First-principles data

zinc-blende tungsten mononitride, P = 8 GPa by SevenNet-0 (machine-learned potential) -> enthalpy relative to the WC-type phase 401.4 meV per atom
cubic tungsten phosphide (space group No. 225), P = 2.5 GPa by r²SCAN (remark: doubtful: it includes the strain energy of another functional's geometry) -> enthalpy relative to the WC-type phase 857.5 meV per atom